At the r2SCAN+rVV10 level, the band of the symmetric Si-C stretch of CH3 bonded to Si (mixed with the motion of the slab's own bonds; symmetric Si-O stretch of O bonded to two Si; one mode per cell) at the reacting site after the step O-H* + SiMe3(NMe2) → O-SiMe2(NMe2)* + CH4 on a-SiO2 terminated by OH at an areal density of 4.1 nm⁻² (in-plane cell area of 1.5 nm²) (remark: not checked against measurements; one small patch, and a learned potential made the glass; noisy force constants; the product may have lower forms; less sure, as it couples to atoms that were held) shows an infrared intensity (per cell, field normal to the surface) of 8.6 km/mol. According to rev-vdW-DF2, the band of the O-H stretch of OH bonded to Si (one mode per cell) at the reacting site after the step H2O(g) → OH* + H* (at the two atoms of one dimer (bare Si and bare Ge)) on otherwise H-terminated Si(001)-2×1 (in-plane cell area of 2.4 nm²) (remark: not checked against measurements; the product may have lower forms) has an infrared intensity (per cell, field normal to the surface) of 5.6 km/mol. According to PBEsol, the band of the O-H stretch of OH bonded to Al and In (one mode per cell) at the reacting site after the step O-H* + AlMe3 → O-AlMe2* + CH4 on a-InGaZnO4 terminated by OH at an areal density of 6.9 nm⁻² (in-plane cell area of 1.2 nm²) (remark: not checked against measurements; one small patch, and a learned potential made the glass; the product may have lower forms; rough, from few k-points) has an infrared intensity (per cell, summed over both in-plane directions) of 21 km/mol.